DFT results

Compound, Space group, Case, Functional, Calculated Eg^dir [eV]
K2MgGeSe4, "I-42m, No. 121", "biaxial ε∥ = +3.6%, (110) plane", LMBJ, 2.751